DFT results

2H-SiC [P63mc, no. 186] by MACE-MPA-0 (machine-learned potential) => bulk modulus K 218 GPa; vs measured: SiC (phase not stated): bulk modulus 221 GPa
SrCo2Ga [Pmmn, no. 59] by MACE-MPA-0 (machine-learned potential) => bulk modulus K 48 GPa